α-Al2O3 in R-3c, interstitial Au, charge 0, spin 1/2, about C1 symmetry, nucleus: O with 3 Al at 1.80 to 1.90 Å and 1 Au at 2.19 Å, 2.19 Å from the atom with the most spin
functional: PBEsol on HSE06 geometries
remark: this charge is never the stable one
isotropic hyperfine interaction with the oxygen-17 nucleus: -120 MHz
electron–nuclear dipolar coupling constant T for ¹⁷O (A∥ = A_iso + 2T): -20.3 MHz
electric quadrupole interaction constant eQV_zz/h of O-17: -1.60 MHz
Voronoi atomic spin population ρ: 0.126 electrons

a single Cl adatom on Ru(10-10)
functional: DFT-PBEsol
remark: not checked against measurements
energy change on adsorbing an isolated atom on the surface (negative if bound): -4.232 eV

Mo(110), with half a layer of O in threefold hollows (2×1), C atom (in C2H6N; bonded to 3 H and N; one of 2 alike) of the adsorbed product of the step Ti(NMe2)4 → Ti(NMe2)3* + NMe2*, coverage 0.89 per nm²
functional: r2SCAN ΔSCF on r2SCAN+rVV10 geometries
remark: not checked against measurements; the product may have lower forms
core-level C 1s binding-energy shift (relative to C bonded to 3 H and N in gaseous Ti(NMe2)4, a mean over 8 such atoms, after adding the adsorbate-free surface's work function): -0.50 eV
initial-state part of the C 1s shift (relative to C bonded to 3 H and N in gaseous Ti(NMe2)4, a mean over 8 such atoms, after adding the adsorbate-free surface's work function): 1.64 eV
final-state (screening) part of the C 1s shift (relative to C bonded to 3 H and N in gaseous Ti(NMe2)4, a mean over 8 such atoms, after adding the adsorbate-free surface's work function): -2.14 eV

bulk AlN (P63mc) in which selenium occupies 6.25% of the nitrogen positions (impurity density 3.0×10²¹ cm⁻³), periodic array of neutral dopants, at the undoped r2SCAN lattice, no spin-orbit coupling
functional: TASK on r2SCAN geometries
remark: not checked against measurements; the structure may be peculiar to so small a cell
theoretical mean energy of the 2nd-lowest spin-minority impurity band within the band gap above the VB edge: 5.62 eV
theoretical bottom of the second-lowest minority-spin impurity band in the forbidden gap, referenced to the valence band top: 5.00 eV
theoretical E_top − E_VBM of the second-lowest minority-spin impurity band in the gap: 5.91 eV
occupation of the second-lowest minority-spin in-gap impurity band: 0.0 %
localisation on Se of the second-lowest minority-spin in-gap impurity band: 1 %
projected weight on the selenium dopant's neighbours of the second-lowest minority-spin impurity band in the band gap: 41 %

gas-phase ligand-exchange reaction AlH2(CH3) + BH3 → AlH3 + BH2CH3
functional: ωB97X-D3(BJ)
new Al–H bond length in the first product: 1.59 Å
MBO(Al–H) for the new bond in the first product: 0.95
q_Al (Hirshfeld, product 1): 0.49 e
new B–C bond length in the second product: 1.56 Å
Mayer bond order of the second product's new boron–carbon bond: 1.16
Hirshfeld charge on B in the second product: 0.18 e

Si0.5Ge0.5(100)-(2×1), with one Cl on each dimer atom, C atom (in C5H5; bonded to H and 2 C; one of 3 alike) of reacted MgCp2 (turned into C10H10ClMg (with Cl from the slab, on Cl and Si)), coverage 0.82 per nm²
functional: r2SCAN on r2SCAN+rVV10 geometries
remark: one random arrangement of the alloy; other products may be lower; less sure, as electrons probably drifted into a level that the hole pulls down
QTAIM charge of C in the presence of the core hole, including the hole's charge: -1.20 e
adsorbate Bader electron gain in the core-hole state (overstates charge transfer): 0.29

wurtzite GaN in P63mc, In on Ga's site next to interstitial F, charge -1, Cs symmetry, local vibrational mode: the 3rd highest of 7 found about its light atoms, mostly of atoms other than the defect's F
functional: DFT (r2SCAN)
remark: further local modes may be missing
mode kinetic energy fraction on N at 2.32 Å from the defect F atom (higher value of 2 such neighbors): 0.75
kinetic energy distribution (KED) fraction for the F atom in the defect: 0.07
mode kinetic energy fraction on N at 2.33 Å from the defect's F: 0.03
fractional contribution to the mode's kinetic energy from the smaller contributor of 2 nitrogen atoms 2.32 Å from the defect's fluorine: 0.02

β-Si3N4(0001) surface with 6.0 NH2 groups and 6.0 NH groups per nm², etch step (*N)2(*NH)SiF + HF(g) → (*N)2SiF2···*NH2 (HF adding across the Si-N back bond (to *NH); biaxially strained by +4%), 1.62 nm² cell
functional: HSE06-D3(BJ)//r2SCAN+rVV10 with a CCSD(T) cluster correction
remark: not checked against measurements
reactant adsorption energy (negative if bound): -0.76 eV

adsorbate-free Ni(111) surface, ordered monolayer of the phosphonic acid C8H19O3P (R-PO(OH)2 → RPO3* + H2, R = octyl), 4.81 molecules per nm², 1 per cell
functional: r2SCAN+rVV10 on rev-vdW-DF2 geometries
remark: this kind of calculation missed its lab check; such changes were mostly too negative
work function shift ΔΦ on coating: -0.97 eV

gaseous TeH(NiPr2), name: (diisopropylamido)hydridotellurium
functional: binary-encounter-Bethe (BEB) theory on G0W0 levels//ωB97X-D3(BJ)
remark: this method missed its lab check
peak value of the total electron ionisation cross-section Q_ion: 26.3 Å²

HfSiO4 in I41/amd, Sb on Hf's site, charge 0, spin 1/2, about D2d symmetry, nucleus: O with 1 Si at 1.63 Å, 1 Sb at 2.15 Å and 1 Hf at 2.23 Å, 2.15 Å from the atom with the most spin, mean of 4 alike
functional: DD-PBE0 on HSE06 geometries
remark: this charge is never the stable one
isotropic hyperfine interaction with the oxygen-17 nucleus: -89.3 MHz
electron–nuclear dipolar coupling constant T for ¹⁷O (A∥ = A_iso + 2T): -13.9 MHz
Voronoi atomic spin population ρ: 0.086 electrons

gaseous Si(OMe)3(Me-amd), name: (N,N'-dimethylacetamidinato)trimethoxysilane
functional: ωB97X-D3(BJ)
zero-point energy: 7.169 eV

initially bare Ge(100), with buckled dimers (p(2×2)), after adsorbing 4.7 Br per nm², reaction 1/2 Br2(g) → Br(surface), 1.28 nm² cell
functional: RPBE//r2SCAN+rVV10
remark: r2SCAN+rVV10 missed its lab check on metals
interval-averaged reaction energy (coverage from 3.1/nm² to the current coverage): -1.41 eV

BF* + H* -> HF* + B* step on the Pt(111) slab
functional: RPBE//rev-vdW-DF2
remark: not checked against measurements
reaction energy for separately adsorbed reactants and products: 2.08 eV

N(Si)2 dangling-bond defect near the Si(001)/Si2N2O interface, 4.7 Å into the amorphous Si2N2O from interface 2, total charge 0, reaction: N• + H2 → N-H + H
functional: hybrid DFT (HSE06)
remark: one path at one site in one model; the released atom ends up bonded, not free; not checked against measurements
energy of the transition state relative to the final state: 1.17 eV

polar o-phase (Pca21) Hf0.5Zr0.5O2 (111) layer between two grounded Pt (111) contacts, 6 cation planes thick, ordered alloy, fcc Pt strained to fit the film, abrupt single-domain model, polarization counted from cubic fluorite, with Nb in place of all the outermost cations and 1/2 O added for each outermost cation at its top interface, polarized toward the top interface
functional: r2SCAN+rVV10
remark: not checked against measurements; the film became distorted at an interface
mean out-of-plane polar cation–anion displacement δ_z in the bulk crystal: 0.17 Å

amorphous In2O3, O atom (neighbours In at 2.09 Å (which has 5 O), In at 2.18 Å (6 O), In at 2.22 Å (6 O), In at 2.27 Å (6 O)), defect-free, quenched sample 7, 1 eV broadening, energy scale calibrated to ZnO's measured peak
functional: LAK with a full core hole on r2SCAN geometries
remark: not checked against measurements; a learned potential made the glass
cross section at the 1st of 3 maxima in the O K-edge NEXAFS spectrum: 1.12 Mb
O K-edge XAS intensity at the top of peak 2 of 3 (as a cross section): 0.80 Mb
σ_peak (O K-edge XAS, peak 3 of 3): 0.82 Mb

Si–N bond cleavage by aqueous H2F3⁻ in the silicon nitride cluster model Si(NH2)F2-NHSiH3, 3 further explicit waters, etchant at 1 mol/L, associative path
functional: ωB97M-V/SMD//B3LYP-D4
remark: this method missed its lab check; another path, with a much lower barrier, may be taken instead; ωB97M-V's Si-N barriers are far below those from measured etch rates
Δ‡G at 25 °C (greatest increase from the reactants or any preceding local minimum): 34.2 kJ mol⁻¹
log10 of the Eyring rate constant per bond (s⁻¹) at 25 °C and 1 M etchant: 6.8
log10 of the bimolecular Eyring rate constant per bond (L mol⁻¹ s⁻¹, 25 °C, dilute limit): 6.8

Sn substituting for Ni at the Σ9 (221)[1-10] symmetric tilt grain boundary in CsCl-type NiAl, 4.06 solute atoms per nm²
functional: PBEsol + Landauer transport
remark: the same calculation in r2SCAN missed its lab check on pure metals' clean boundaries; a lower structure may exist; may not be converged
additional specific resistance due to the solute: 0.21 fΩ m²
areal resistance: 1.27 fΩ m²
mean electron reflection probability: 57.5 %
Landauer conductance per unit area: 0.4518 ×10¹⁵ S/m²

gaseous SbH2(SMe), name: dihydrido(methanethiolato)antimony
functional: G0W0@ωB97X-D3(BJ)//ωB97X-D3(BJ)
remark: not checked against measurements
binding energy of occupied level 2, counted from the highest, with levels of like energy grouped: 9.7 eV
binding energy of occupied level 3, counted from the highest, with levels of like energy grouped: 10.8 eV
binding energy of occupied level 4, counted from the highest, with levels of like energy grouped: 12.3 eV
binding energy of occupied level 5, counted from the highest, with levels of like energy grouped: 13.1 eV
binding energy of occupied level 6, counted from the highest, with levels of like energy grouped: 15.0 eV
binding energy of occupied level 7, counted from the highest, with levels of like energy grouped: 17.9 eV

gaseous CoH(chd), name: (1,3-cyclohexadiene)hydridocobalt
functional: binary-encounter-Bethe (BEB) theory on Hartree-Fock orbitals with an ωB97M-V threshold
remark: not checked against measurements
electron-impact total ionization cross section (TICS) at 8 eV: 0.0537 Å²
electron-impact total ionization cross section (TICS) at 10 eV: 0.515 Å²

m-HfO₂, Tc incorporated on the Hf sublattice, charge -1, spin 1, about C1 symmetry, nucleus: Tc with 6 O at 2.00 to 2.23 Å, part of the defect and with the most spin
functional: DD-PBE0 on HSE06 geometries
remark: not checked against measurements
⁹⁹Tc quadrupole coupling χ = eQV_zz/h: -56.0 MHz

beta-Ga2O3 in C2/m, #12, Cl at the O position complexed with Li at the Ga position (Cl(O)–Li(Ga)), charge 0, spin 1/2, on the Ga site with 4 O at a mean 1.84 Å and the O site with 3 Ga at a mean 1.91 Å, about C1 symmetry, nucleus: Ga with 4 O at 1.83 to 1.86 Å, 3.22 Å from the atom with the most spin
functional: DD-PBE0 on HSE06 geometries
remark: the isotropic part lacks core polarization
Fermi contact term for ⁶⁹Ga: -18.0 MHz
Ga-69 dipolar hyperfine constant A_dip (A∥ = A_iso + 2A_dip): 0.57 MHz

interstitial Re in amorphous Ta36Si14N50, relaxed from the largest voids, mean over sites
functional: RPBE on r2SCAN geometries
remark: the same calculation in r2SCAN missed its lab check; a learned potential made the glass; the electronic state varies in some hops; the glass settled further at some sites; an estimate, as the glass settled further at some sites; single hops understate the barrier to diffusion
saddle-point energy of the lowest-barrier hop relative to bulk Re: 2.75 eV